Task: estimate the DFT (r2SCAN) result for Pd6Cu5Ge (Cmmm).
Answer: absorptive part of the interband relative permittivity at 0.5 eV 52, absorptive part of the interband relative permittivity at 0.75 eV 44, absorptive part of the interband relative permittivity at 1 eV 38, absorptive part of the interband relative permittivity at 1.25 eV 35, absorptive part of the interband relative permittivity at 1.5 eV 28 and absorptive part of the interband relative permittivity at 2 eV 17

Q: What does DFT (r2SCAN) give for tetragonal Sr₂Pd₄Zn₃Sn (P4̄m2)?
A: The absorptive part of the interband relative permittivity at 3 eV is 6.9 and the absorptive part of the interband relative permittivity at 5 eV is 4.7.

Task: estimate the DFT (r2SCAN) result for hexagonal Mg₄IrPdGe₂ (P6̄m2).
Answer: absorptive part of the interband relative permittivity at 0.5 eV 21, absorptive part of the interband relative permittivity at 0.75 eV 20, absorptive part of the interband relative permittivity at 1 eV 17, absorptive part of the interband relative permittivity at 1.25 eV 14, absorptive part of the interband relative permittivity at 1.5 eV 13 and absorptive part of the interband relative permittivity at 2 eV 20

Q: What does DFT (r2SCAN) give for tetragonal CuAu₄Zn₃ (I4/mmm)?
A: The absorptive part of the interband relative permittivity at 3 eV is 9.9 and the absorptive part of the interband relative permittivity at 5 eV is 4.5.